r²SCAN+rVV10 gives a surface W atom (bonded to H and 10 W, and to Si of the adsorbate; level with the adsorbate-free surface's top heavy atom; one of 3 alike) beside intact adsorbed SiH3(NiPr2) on bare (110)-oriented tungsten surface (coverage 0.88 per nm²) (remark: partly dissociated, with a bond stretched by over 18%; at best metastable, as a reacted form is lower) a tungsten–hydrogen bond length of 1.81 Å, a smallest bond length d(W–W) of 2.71 Å, a largest bond length d(W–W) of 3.23 Å and a length of the W-Si bond to the adsorbed species of 2.53 Å.